Calculations on rhombohedral InBiSe₂ [R3̄m, No. 166] with r2SCAN+rVV10 yield a bulk modulus B0 of 40 GPa.

Calculations on rhombohedral MnMg₃O₄ [R3̄m, No. 166] with r2SCAN yield a bulk modulus B0 of 165 GPa.